DFT results

1. beta-MnO₂, (0 0 1) facet, 7.1 Å slab: PW91 (remark: not the ground state) density of states within about 0.2 eV of the Fermi energy 0.519 states/eV per atom, spin polarization around the Fermi energy 41.89 %, largest single-site spin moment (m_max) 2.639 μB